DFT results

We ran r2SCAN+rVV10 on LiLu2CuSe4 in R3m and found that its hydrogenic donor ionization energy ED is 59.1 meV, its donor Bohr radius is 7.7 Å and its static relative permittivity εr screening a point charge is 15.6.
When Mo3Si4(001) in I4/mmm is calculated with r²SCAN, the surface formation energy is 2.36 J/m².
When a F vacancy (VF) in erbium oxyfluoride (ErOF) in Pnma is calculated with r2SCAN, against HSE06's band edges (remark: 4f levels left out), the position of the defect's donor level below E_CBM is 2.42 eV, the defect acceptor level above the valence band edge is 5.44 eV and the distance of the deepest charge transition level from the closer band edge is 2.42 eV.
We ran an optimally tuned hybrid with spin-orbit coupling on CsCuZrSe3 in Cmcm and found that its theoretical Eg is 1.29 eV.